Calculated properties

bulk ZnO (P63mc) in which germanium occupies 6.25% of the zinc positions (impurity density 2.6×10²¹ cm⁻³), periodic charge-neutral doping, pristine r2SCAN lattice constants | DFT-r2SCAN (remark: not checked against measurements) | average linear lattice expansion if the cell were free to relax: 0.453 % | Δc/c upon cell relaxation: 1.532 % | relative linear expansion perpendicular to c expected on cell optimization: -0.087 % | solute lattice expansion coefficient (linear strain per solute number density): 1.71 Å^3 | calculated strain-induced band-gap shift (dopant lattice strain only): -0.040 eV
Bi-doped SiGe (F-43m, 3.7×10²⁰ cm⁻³, 1.56% of Ge sites substituted), ordered alloy, neutral dopants in a periodic supercell, undoped r2SCAN lattice parameters | DFT-r2SCAN (remark: not checked against measurements) | average linear lattice expansion if the cell were free to relax: 0.160 % | solute lattice expansion coefficient (linear strain per solute number density): 4.37 Å^3 | calculated strain-induced band-gap shift (dopant lattice strain only): 0.007 eV
rhombohedral InGaZnO4 (R3m) with Al substituting for 25% of the Ga (3.1×10²¹ dopants per cm³), charge-neutral periodic doped supercell, Ga and Zn in different crystal layers, at the pristine r2SCAN lattice parameters | DFT-r2SCAN (remark: not checked against measurements) | average linear lattice expansion if the cell were free to relax: -0.368 % | Δc/c upon cell relaxation: -0.170 % | relative linear expansion perpendicular to c expected on cell optimization: -0.467 % | solute lattice expansion coefficient (linear strain per solute number density): -1.20 Å^3 | calculated strain-induced band-gap shift (dopant lattice strain only): 0.038 eV
bulk ZnO (P63mc) in which fluorine occupies 6.25% of the oxygen positions (impurity density 2.6×10²¹ cm⁻³), periodic charge-neutral doping, pristine r2SCAN lattice constants | DFT-r2SCAN (remark: not checked against measurements) | average linear lattice expansion if the cell were free to relax: 0.591 % | Δc/c upon cell relaxation: 0.700 % | relative linear expansion perpendicular to c expected on cell optimization: 0.537 % | solute lattice expansion coefficient (linear strain per solute number density): 2.23 Å^3 | calculated strain-induced band-gap shift (dopant lattice strain only): -0.028 eV
2H-MoTe2 (P63/mmc) with P on 2.08% of the Te sites (5.4×10²⁰ cm⁻³), bulk layered crystal, periodic array of neutral dopants, at the undoped r2SCAN+rVV10 lattice | r²SCAN+rVV10 (remark: not checked against measurements) | average linear lattice expansion if the cell were free to relax: -0.196 % | Δc/c upon cell relaxation: -0.432 % | relative linear expansion perpendicular to c expected on cell optimization: -0.078 % | solute lattice expansion coefficient (linear strain per solute number density): -3.63 Å^3 | calculated strain-induced band-gap shift (dopant lattice strain only): -0.021 eV
3C-SiC (F-43m) with P on 3.7% of the C sites (1.8×10²¹ cm⁻³), periodic array of neutral dopants, at the undoped r2SCAN lattice | DFT-r2SCAN (remark: not checked against measurements) | average linear lattice expansion if the cell were free to relax: 0.708 % | solute lattice expansion coefficient (linear strain per solute number density): 3.95 Å^3 | calculated strain-induced band-gap shift (dopant lattice strain only): 0.014 eV
R3m-structured InGaZnO4 with 7.7×10²⁰ H atoms per cubic centimeter in place of 1.56% of its O atoms, crystal with Ga and Zn in separate layers, periodic array of neutral dopants, site beside 1 Ga and 3 Zn, at the undoped r2SCAN lattice | DFT-r2SCAN (remark: not checked against measurements) | average linear lattice expansion if the cell were free to relax: 0.090 % | Δc/c upon cell relaxation: 0.374 % | relative linear expansion perpendicular to c expected on cell optimization: -0.051 % | solute lattice expansion coefficient (linear strain per solute number density): 1.18 Å^3 | calculated strain-induced band-gap shift (dopant lattice strain only): -0.018 eV
nitrogen-doped Si3Ge (P-4m2) with [N_Ge] = 1.5×10²¹ cm⁻³ (12.5% of that sublattice), ordered alloy, periodic array of neutral dopants, at the undoped r2SCAN lattice, site symmetry m | DFT-r2SCAN (remark: not checked against measurements; another form is close in energy, and other methods may prefer it) | average linear lattice expansion if the cell were free to relax: -1.025 % | Δc/c upon cell relaxation: -0.954 % | relative linear expansion perpendicular to c expected on cell optimization: -1.060 % | solute lattice expansion coefficient (linear strain per solute number density): -6.80 Å^3 | calculated strain-induced band-gap shift (dopant lattice strain only): -0.074 eV
N-substituted 2H-MoSe2 (P63/mmc, 1.56% of Se replaced, N_N = 5.0×10²⁰ cm⁻³), layered bulk crystal, periodically repeated neutral dopants, lattice parameters fixed at the undoped r2SCAN+rVV10 values | r²SCAN+rVV10 (remark: not checked against measurements) | average linear lattice expansion if the cell were free to relax: -0.145 % | Δc/c upon cell relaxation: -0.103 % | relative linear expansion perpendicular to c expected on cell optimization: -0.165 % | solute lattice expansion coefficient (linear strain per solute number density): -2.87 Å^3 | calculated strain-induced band-gap shift (dopant lattice strain only): -0.002 eV
2H-WS2 (P63/mmc) doped on the W site to Nb/(Nb + W) = 12.5% (2.3×10²¹ cm⁻³), layered bulk crystal, periodically repeated neutral dopants, lattice parameters fixed at the undoped r2SCAN+rVV10 values | r²SCAN+rVV10 (remark: not checked against measurements) | average linear lattice expansion if the cell were free to relax: 0.070 % | Δc/c upon cell relaxation: -1.396 % | relative linear expansion perpendicular to c expected on cell optimization: 0.804 % | solute lattice expansion coefficient (linear strain per solute number density): 0.31 Å^3 | calculated strain-induced band-gap shift (dopant lattice strain only): -0.083 eV
GaN:Se (P6₃mc) with [Se] = 9.2×10²⁰ cm⁻³ (2.08% of N sites), periodic charge-neutral doping, pristine r2SCAN lattice constants | DFT-r2SCAN (remark: not checked against measurements) | average linear lattice expansion if the cell were free to relax: 0.648 % | Δc/c upon cell relaxation: 0.755 % | relative linear expansion perpendicular to c expected on cell optimization: 0.594 % | solute lattice expansion coefficient (linear strain per solute number density): 7.08 Å^3 | calculated strain-induced band-gap shift (dopant lattice strain only): -0.136 eV
β-Ga2O3 (C2/m) with 8.33% Zr occupancy of the Ga sublattice (N_Zr = 3.2×10²¹ cm⁻³), periodic array of neutral dopants, site beside 6 O, at the undoped r2SCAN lattice | DFT-r2SCAN (remark: not checked against measurements) | average linear lattice expansion if the cell were free to relax: 1.481 % | lattice strain along a if the cell were freed: 1.750 % | lattice strain along b if the cell were freed: 1.739 % | lattice strain normal to a and b if the cell were freed: 0.953 % | solute lattice expansion coefficient (linear strain per solute number density): 4.67 Å^3 | calculated strain-induced band-gap shift (dopant lattice strain only): -0.353 eV
3C-SiC (F-43m) with Ga on 3.7% of the C sites (1.8×10²¹ cm⁻³), periodic array of neutral dopants, at the undoped r2SCAN lattice | DFT-r2SCAN (remark: not checked against measurements) | average linear lattice expansion if the cell were free to relax: 1.017 % | solute lattice expansion coefficient (linear strain per solute number density): 5.68 Å^3 | calculated strain-induced band-gap shift (dopant lattice strain only): 0.020 eV
Re-substituted 2H-MoSe2 (P63/mmc, 3.12% of Mo replaced, N_Re = 5.0×10²⁰ cm⁻³), layered bulk crystal, periodically repeated neutral dopants, lattice parameters fixed at the undoped r2SCAN+rVV10 values | r²SCAN+rVV10 (remark: not checked against measurements; rough, as the carriers share unlike valleys) | average linear lattice expansion if the cell were free to relax: -0.082 % | Δc/c upon cell relaxation: -0.128 % | relative linear expansion perpendicular to c expected on cell optimization: -0.060 % | solute lattice expansion coefficient (linear strain per solute number density): -1.63 Å^3 | calculated strain-induced band-gap shift (dopant lattice strain only): -0.005 eV
tantalum-doped β-Ga2O3 (C2/m) at a doping level of 6.3×10²⁰ cm⁻³ (1.67% of the gallium sites), periodic array of neutral dopants, site beside 6 O, at the undoped r2SCAN lattice | DFT-r2SCAN (remark: not checked against measurements) | average linear lattice expansion if the cell were free to relax: 0.277 % | lattice strain along a if the cell were freed: 0.235 % | lattice strain along b if the cell were freed: 0.387 % | lattice strain normal to a and b if the cell were freed: 0.210 % | solute lattice expansion coefficient (linear strain per solute number density): 4.37 Å^3 | calculated strain-induced band-gap shift (dopant lattice strain only): -0.066 eV
rhombohedral InGaZnO4 (R3m) with Ti substituting for 25% of the In (3.1×10²¹ dopants per cm³), charge-neutral periodic doped supercell, Ga and Zn in different crystal layers, at the pristine r2SCAN lattice parameters | DFT-r2SCAN (remark: not checked against measurements) | average linear lattice expansion if the cell were free to relax: -0.406 % | Δc/c upon cell relaxation: -0.231 % | relative linear expansion perpendicular to c expected on cell optimization: -0.494 % | solute lattice expansion coefficient (linear strain per solute number density): -1.32 Å^3 | calculated strain-induced band-gap shift (dopant lattice strain only): 0.043 eV
ZnO (P63mc) with Sr on 2.78% of the Zn sites (1.2×10²¹ cm⁻³), periodic array of neutral dopants, at the undoped r2SCAN lattice | DFT-r2SCAN (remark: not checked against measurements) | average linear lattice expansion if the cell were free to relax: 0.528 % | Δc/c upon cell relaxation: 0.385 % | relative linear expansion perpendicular to c expected on cell optimization: 0.599 % | solute lattice expansion coefficient (linear strain per solute number density): 4.49 Å^3 | calculated strain-induced band-gap shift (dopant lattice strain only): -0.021 eV
β-Ga2O3 (C2/m) with Hf on 8.33% of the Ga sites (3.2×10²¹ cm⁻³), periodic array of neutral dopants, site beside 6 O, at the undoped r2SCAN lattice | DFT-r2SCAN (remark: not checked against measurements) | average linear lattice expansion if the cell were free to relax: 1.430 % | lattice strain along a if the cell were freed: 1.747 % | lattice strain along b if the cell were freed: 1.468 % | lattice strain normal to a and b if the cell were freed: 1.075 % | solute lattice expansion coefficient (linear strain per solute number density): 4.51 Å^3 | calculated strain-induced band-gap shift (dopant lattice strain only): -0.342 eV
ZnO:Si (P6₃mc) with [Si] = 8.8×10²⁰ cm⁻³ (2.08% of Zn sites), periodic charge-neutral doping, pristine r2SCAN lattice constants | DFT-r2SCAN (remark: not checked against measurements) | average linear lattice expansion if the cell were free to relax: 0.095 % | Δc/c upon cell relaxation: 0.269 % | relative linear expansion perpendicular to c expected on cell optimization: 0.008 % | solute lattice expansion coefficient (linear strain per solute number density): 1.08 Å^3 | calculated strain-induced band-gap shift (dopant lattice strain only): -0.007 eV
Ge-doped InAs (F-43m, 6.6×10²⁰ cm⁻³, 3.7% of As sites substituted), neutral dopants in a periodic supercell, undoped r2SCAN+rVV10 lattice parameters | DFT-r2SCAN (remark: not checked against measurements) | average linear lattice expansion if the cell were free to relax: 0.021 % | solute lattice expansion coefficient (linear strain per solute number density): 0.32 Å^3 | calculated strain-induced band-gap shift (dopant lattice strain only): -0.003 eV
heavily doped Ge (Fd-3m) with Tl substituting for 1.56% of the host atoms (6.8×10²⁰ cm⁻³), periodic charge-neutral doping, pristine r2SCAN lattice constants | DFT-r2SCAN | average linear lattice expansion if the cell were free to relax: 0.301 % | solute lattice expansion coefficient (linear strain per solute number density): 4.40 Å^3
R3m-structured InGaZnO4 with 7.7×10²⁰ Al atoms per cubic centimeter in place of 6.25% of its Zn atoms, charge-neutral periodic doped supercell, Ga and Zn in different crystal layers, at the pristine r2SCAN lattice parameters | DFT-r2SCAN (remark: not checked against measurements) | average linear lattice expansion if the cell were free to relax: 0.010 % | Δc/c upon cell relaxation: -0.060 % | relative linear expansion perpendicular to c expected on cell optimization: 0.046 % | solute lattice expansion coefficient (linear strain per solute number density): 0.14 Å^3 | calculated strain-induced band-gap shift (dopant lattice strain only): 0.001 eV
heavily thallium-doped germanium (Fd-3m, 3.12% of sites substituted, 1.4×10²¹ cm⁻³), periodic charge-neutral doping, pristine r2SCAN lattice constants | DFT-r2SCAN | average linear lattice expansion if the cell were free to relax: 0.588 % | solute lattice expansion coefficient (linear strain per solute number density): 4.30 Å^3
Si3Ge (P-4m2) with B on 12.5% of the Ge sites (1.5×10²¹ cm⁻³), ordered alloy, periodic array of neutral dopants, at the undoped r2SCAN lattice | DFT-r2SCAN (remark: not checked against measurements) | average linear lattice expansion if the cell were free to relax: -1.036 % | Δc/c upon cell relaxation: -1.060 % | relative linear expansion perpendicular to c expected on cell optimization: -1.024 % | solute lattice expansion coefficient (linear strain per solute number density): -6.87 Å^3 | calculated strain-induced band-gap shift (dopant lattice strain only): -0.067 eV